Computed values

With hybrid DFT (HSE06), we obtain for Ag₂YGaGeO₆ (space group No. 5) (at a pressure of 6 GPa) a calculated bandgap energy of 2.88 eV.
Calculations on Ta₅Ag (space group No. 12) with HISS yield a calculated bandgap energy of 0.00 eV.
Calculations on HfFeZn4 (space group F-43m) with hybrid DFT (HSE06) yield a calculated bandgap energy of 0.15 eV.
Calculations on strontium nickelate (space group No. 186) (biaxial ε_∥ = -1.5%, (112̄0) plane) with DFT (r2SCAN) yield a calculated bandgap energy of 1.61 eV.
With hybrid DFT (HSE06), we obtain for In₇GaSb₅As₃ (space group No. 156) (at a pressure of 8 GPa) a calculated bandgap energy of 0.00 eV.
With PBEsol+DMFT, we obtain for YCuO₃ (space group No. 167) (biaxial ε_∥ = +0.8%, (0001) plane) a calculated bandgap energy of 0.00 eV.
With PBEsol+SOC, we obtain for NaIBr2 (space group R-3m) a calculated bandgap energy of 0.92 eV.
With TASK, we obtain for Ca₃SnSe₄ (space group No. 123) a calculated bandgap energy of 0.99 eV.
Calculations on Nb2Ru3Sn2 (space group R3m) (+1.5% shear strain between [1-100] and [11-20]) with hybrid DFT (HSE06) yield a calculated bandgap energy of 0.69 eV.
Calculations on C₆H₁₆ClIN₂Zn (space group No. 15) with HSE06+D3(BJ) yield a calculated bandgap energy of 5.93 eV.
With DFT (LDA), we obtain for SrLi₂Y₃S₆ (space group No. 12) a calculated bandgap energy of 0.00 eV.
Calculations on Mo₄AuGeC₂ (space group No. 187) with rev-vdW-DF2 yield a calculated bandgap energy of 0.00 eV.